1. Mo at the Σ5 [001] symmetric tilt grain boundary with (210) boundary plane in fcc Cu, substituting for Cu, 3.5 solute atoms per nm²: r²SCAN shortest Mo-Cu contact 2.62 Å, Bader charge of the Mo solute 0.64 e, GB expansion along the plane normal, referenced to the clean GB 0.11 Å